Simulation summary

ordered Sn0.0625Ge0.6875Si0.25 [P1], neutral V_Si (site 2 of 4), 32-site supercell; DFT (r2SCAN); density of states within about 0.4 eV of the Fermi energy 0.151 states/eV per atom
IrCo [I41/amd], (001) surface, 7.4 Å film; DFT-PBEsol; net magnetic moment μ 0.63 μB per atom